At the r2SCAN meta-GGA level, a neutral Nb-on-Rh antisite in ScNbRuRh [F-43m] (32-atom cell) shows an average outward relaxation of the first-neighbor shell around the defect of 0.003 Å and a max. displacement of host atoms of 0.037 Å. At the r2SCAN meta-GGA level, v_O[0] (5-fold site) in barium copper zinc oxide Ba2CuZnO4 [P4/mmm] (supercell size: 32 atoms) shows an average outward relaxation of the first-neighbor shell around the defect of 0.016 Å and a max. displacement of host atoms of 0.116 Å. At the r2SCAN meta-GGA level, a neutral Ag vacancy (site 1 of 2) in RhPd12Ag3 [P4/mmm] (32-atom cell) shows an average outward relaxation of the first-neighbor shell around the defect of -0.054 Å and a max. displacement of host atoms of 0.085 Å. According to r2SCAN meta-GGA, a neutral Y vacancy (next to 3 Ge) in Y8AuGe5 [I-4] (28-atom cell) has an average outward relaxation of the first-neighbor shell around the defect of 0.141 Å and a max. displacement of host atoms of 0.474 Å.